LaScNpO6 in P-31c
functional: DFT-r2SCAN
in-plane (ab) electron effective mass: 24 mₑ
electron effective mass along [001]: 44 mₑ